First-principles data

- Mo (space group No. 229), substitutional Ti-Cl pair (both on Mo sites), 108-site supercell, 2.40 Å apart, on lattice sites 2.73 Å apart, sharing 1 host neighbour: r2SCAN meta-GGA nearest Cl–Mo separation 2.49 Å, Cl off-site displacement 0.55 Å